DFT results

formula & symmetry & case & method & ⟨δ⟩ relative to Ir metal [mm/s] \\
\hline
Zr2Rh3Ir3 & Pmmm & 193Ir Mössbauer spectrum & r²SCAN & 0.88 \\